Calculated properties

At the PET-OMat-S (machine-learned potential) level, a neutral Ir vacancy in IrAg2Zn5 (C2/m) (32-atom cell, from the pure elements) shows a formation energy E_f of 1.05 eV. At the PET-OMat-S (machine-learned potential) level, GaMg4Zn (P4/mmm) (remark: without LO-TO splitting) shows a top zone-centre optical mode of 215 1/cm. At the vdW-DF-cx level, Au4Sn2Bi3 (C2/m) shows an electronic density of states near the Fermi level (within about 0.2 eV) of 0.483 states/eV per atom. At the PBEsol level, the (100) surface of NbNi2 (Cmcm) (7.8 Å film) shows a mean nearest-neighbour distance of 2.522 angstrom, a z_max − z_min of the slab's atomic positions of 6.325 angstrom and a minimum atomic pair distance r_min of 2.519 angstrom.